In3AsS3(010) slab in Cm, no. 8, 10.1 Å film | r2SCAN | ionization potential (IP) 5.86 eV
Rb2LiCrBr6(10-10) slab in P-3m1, no. 164, 6.3 Å film | LDA | ionization potential (IP) 5.19 eV
PdZnF6 in R-3, (11-20) surface, 12.5 Å film | PBEsol | ionization potential (IP) 8.50 eV
RbCl2(100) slab in I4/mmm, no. 139, 6.7 Å film | TASK | ionization potential (IP) 5.36 eV
HgIn4P4S(11-20) slab in R3m, no. 160, 6.2 Å film | N12-SX | ionization potential (IP) 5.62 eV
In2AlAs2Sb(100) slab in I-4m2, no. 119, 6.5 Å film | HSE06 | ionization potential (IP) 5.03 eV
Cd2SnS2Se(11-20) slab in P3m1, no. 156, 9.9 Å film | HSE06 | ionization potential (IP) 4.95 eV
Cd2ZnSe3, (110) film, about 8 Å thick ({21-30} on the underlying hexagonal axes), with S for the outermost Se | HSE12 | ionization potential (IP) 6.69 eV
KNaCdSnS4(100) slab in I-4, no. 82, 17.4 Å film | HSE06 | ionization potential (IP) 6.68 eV
Y3Sc2InN6 in Cmmm, (010) surface, 14.2 Å film | r2SCAN+D3(BJ)-ATM | ionization potential (IP) 3.46 eV
InAl3N2As2(11-20) slab in P3m1, no. 156, 7.3 Å film | PBEsol | ionization potential (IP) 5.01 eV
SrMgZn2F8 in Cmmm, (010) surface, 7.0 Å film | vdW-DF | ionization potential (IP) 8.14 eV